[PBEsol on rescaled r²SCAN geometries] cubic copper (Cu) [Fm3̄m], Ru-Ti complex formed by replacing two Cu atoms with one Ru and one Ti, 108-site supercell, pair separation 3.61 Å, lattice-site separation 3.57 Å, 4 common host neighbors (remark: the same calculation in r2SCAN missed its lab check on indium's pairs in Cu and Ag; the interaction reaches far, so further shells and periodic images may matter): binding energy (positive for attraction) = 0.081 eV
[r²SCAN] Mo [Im-3m], Cu-H pair (Cu on Mo's site and interstitial H), 108-site supercell (remark: not checked against measurements): binding energy of the lowest-energy configuration found (positive = attractive) = 0.405 eV
[RPBE on rescaled r²SCAN geometries] hexagonal elemental ruthenium (Ru) [P6₃/mmc], Ti_Ru + N_i defect complex, 96-site supercell, pair separation 3.36 Å, 3 common host neighbors, N coordinated by 6 Ru (remark: not checked against measurements): binding energy (positive for attraction) = 0.153 eV
[HSE06+rVV10 on r²SCAN+rVV10 geometries] one scandium atom on an unsupported 1T-ZrS₂ monolayer with two sulfur vacancies, one on each side, at the closest possible distance (remark: the same calculation in r2SCAN+rVV10 missed its lab check; includes a lasting relaxation of the sheet; the empty opening is metastable; a lower state that displaces an atom of the sheet isn't counted): Eb at the lowest-energy site, relative to the free atom (positive = bound) = 4.44 eV, energy at the most stable site relative to an adatom on the pristine sheet = -0.10 eV